First-principles data

We ran PET-OMAD-S (machine-learned potential) on monoclinic Sc6Sn2SiTe3 [C2/m] and found that its volume is 23.8 Å³/atom.